Calculated properties

When EuSrNa2F8 (space group I-4m2, tetragonal) is calculated with r2SCAN, the principal component of the electric field gradient at the strontium site is -2.12 ×10²¹ V/m², the EFG asymmetry parameter η at the Sr site is 0.89, the absolute value of eQV_zz/h at the strontium nucleus is 15.6 MHz, the Sr NQR frequency ν_NQR (highest line) is 2.43 MHz, the principal component of the electric field gradient at the fluorine site is 8.07 ×10²¹ V/m² and the EFG asymmetry parameter η at the F site is 0.12.
We ran r2SCAN on Au4Cs5Br (space group Immm, orthorhombic) and found that its principal component of the electric field gradient at the bromine site is -0.109 ×10²¹ V/m², its EFG asymmetry parameter η at the Br site is 0.49, its absolute value of eQV_zz/h at the bromine nucleus is 0.815 MHz and its Br NQR frequency ν_NQR (highest line) is 0.423 MHz.
We ran r2SCAN on SnCuMg14 (space group P-6m2, hexagonal) and found that its principal component of the electric field gradient at the copper site is -0.05 ×10²¹ V/m², its EFG asymmetry parameter η at the Cu site is 0.00, its absolute value of eQV_zz/h at the copper nucleus is 0.241 MHz, its Cu NQR frequency ν_NQR (highest line) is 0.120 MHz, its principal component of the electric field gradient at the tin site is 2.98 ×10²¹ V/m² and its EFG asymmetry parameter η at the Sn site is 0.00.
We ran r2SCAN+rVV10 on PtNiS4 (space group C2/m, monoclinic) and found that its principal component of the electric field gradient at the nickel site is 0.95 ×10²¹ V/m², its EFG asymmetry parameter η at the Ni site is 0.65, its absolute value of eQV_zz/h at the nickel nucleus is 3.70 MHz and its Ni NQR frequency ν_NQR (highest line) is 1.98 MHz.
We ran r2SCAN on Rh6YSb4 (space group P-6m2, hexagonal) and found that its principal component of the electric field gradient at the yttrium site is -3.24 ×10²¹ V/m² and its EFG asymmetry parameter η at the Y site is 0.00.
We ran r2SCAN on CrMg5Se6 (space group C2/m, monoclinic) and found that its principal component of the electric field gradient at the chromium site is 8.82 ×10²¹ V/m², its EFG asymmetry parameter η at the Cr site is 0.00, its absolute value of eQV_zz/h at the chromium nucleus is 32.0 MHz and its Cr NQR frequency ν_NQR (highest line) is 16.0 MHz.
We ran r2SCAN+rVV10 on Cu2SrF8 (space group C2/m, monoclinic) and found that its principal component of the electric field gradient at the strontium site is 7.77 ×10²¹ V/m², its EFG asymmetry parameter η at the Sr site is 0.33, its absolute value of eQV_zz/h at the strontium nucleus is 57.3 MHz, its Sr NQR frequency ν_NQR (highest line) is 9.47 MHz, its principal component of the electric field gradient at the copper site is -26.6 ×10²¹ V/m² and its EFG asymmetry parameter η at the Cu site is 0.01.
We ran r2SCAN on Ba2SrGe12O27 (space group C2) and found that its principal component of the electric field gradient at the barium site is 15.9 ×10²¹ V/m², its EFG asymmetry parameter η at the Ba site is 0.60, its absolute value of eQV_zz/h at the barium nucleus is 90.9 MHz, its Ba NQR frequency ν_NQR (highest line) is 48.1 MHz, its principal component of the electric field gradient at the strontium site is 7.99 ×10²¹ V/m² and its EFG asymmetry parameter η at the Sr site is 0.67.
We ran r2SCAN on In2PdMg3La3 (space group P-62m, hexagonal) and found that its principal component of the electric field gradient at the lanthanum site is 9.06 ×10²¹ V/m², its EFG asymmetry parameter η at the La site is 0.14, its absolute value of eQV_zz/h at the lanthanum nucleus is 45.2 MHz, its La NQR frequency ν_NQR (highest line) is 9.66 MHz, its principal component of the electric field gradient at the magnesium site is 0.28 ×10²¹ V/m² and its EFG asymmetry parameter η at the Mg site is 0.24.
We ran r2SCAN+U on Ca3ZnMnO6 (space group R-3c) and found that its principal component of the electric field gradient at the oxygen site is 4.79 ×10²¹ V/m², its EFG asymmetry parameter η at the O site is 0.84, its absolute value of eQV_zz/h at the oxygen nucleus is 2.97 MHz and its O NQR frequency ν_NQR (highest line) is 0.806 MHz.
We ran r2SCAN on InCu2Rh5La2 (space group P4/mbm, tetragonal) and found that its principal component of the electric field gradient at the lanthanum site is 5.18 ×10²¹ V/m², its EFG asymmetry parameter η at the La site is 0.11, its absolute value of eQV_zz/h at the lanthanum nucleus is 25.8 MHz, its La NQR frequency ν_NQR (highest line) is 5.53 MHz, its principal component of the electric field gradient at the copper site is -6.93 ×10²¹ V/m² and its EFG asymmetry parameter η at the Cu site is 0.54.
We ran r2SCAN on Ba2Cr3As2O2 (space group I4/mmm) and found that its principal component of the electric field gradient at the barium site is -7.88 ×10²¹ V/m², its EFG asymmetry parameter η at the Ba site is 0.01, its absolute value of eQV_zz/h at the barium nucleus is 45.0 MHz, its Ba NQR frequency ν_NQR (highest line) is 22.5 MHz, its principal component of the electric field gradient at the arsenic site is 2.22 ×10²¹ V/m² and its EFG asymmetry parameter η at the As site is 0.01.